DFT results

diarsenic triselenide (space group #12), interstitial O by DD-RSH-CAM → d<sub>min</sub>(O–As), q = 0 1.73 Å, d<sub>min</sub>(O–As), q = -2 1.74 Å